Calculated properties

Calculations on TaRu2CrN4 [R3m] with r2SCAN yield a net moment of 0.4 μB/atom. Calculations on MnFeCo4Ga2 [P4/mmm] with PBEsol+SOC yield a net moment of 1.1 μB/atom. Calculations on C10H22MnN4O16P4 [P-1] (at 7.5 GPa) with HSE06 yield a net moment of 0.1 μB/atom. With r2SCAN, we obtain for Co3PtNi2 [I4_1/amd] ((001)-plane biaxial strain: -1.2%) a net moment of 1.2 μB/atom. Calculations on Mg2Sc2Co [I4/mmm] (at 2 GPa) with PBEsol+SOC (remark: doubtful: the k-mesh, or the interpolation on it, may be too coarse) yield a net moment of 0.1 μB/atom. Calculations on MnCu2Zn [P4/mmm] ((001) biaxial strain, ε∥ = -1.5%, ε⊥ = 0) with r2SCAN yield a net moment of 0.0 μB/atom. With r2SCAN, we obtain for Ca2FeN2 [C2/m] (remark: not the ground state) a net moment of 0.4 μB/atom. Calculations on CrMn2I6 [C2/m] ((001)-plane biaxial strain: -0.5%) with BEEF-vdW yield a net moment of 1.6 μB/atom. Calculations on TiAu6Zn [P4/mmm] with vdW-DF-C09 yield a net moment of 0.0 μB/atom. Calculations on WCrIr6 [P4/mmm] with PBEsol yield a net moment of 0.2 μB/atom. With TM, we obtain for KRuBi2O6 [R3] a net moment of 0.3 μB/atom. With LDA, we obtain for CoCuO4 [Cmmm] a net moment of 0.3 μB/atom. With PBEsol, we obtain for MnFe6Ge6 [P6/mmm] (uniaxial [11-20] strain of -2%) a net moment of 0.9 μB/atom. Calculations on NaAc2RuSe6 [Fm-3m] with r2SCAN (remark: not the ground state) yield a net moment of 0.3 μB/atom. With GAM, we obtain for Ta4RuCo7 [P2/m] a net moment of 0.6 μB/atom. With LDA, we obtain for Cr2FePtNi2 [P4mm] a net moment of 0.5 μB/atom.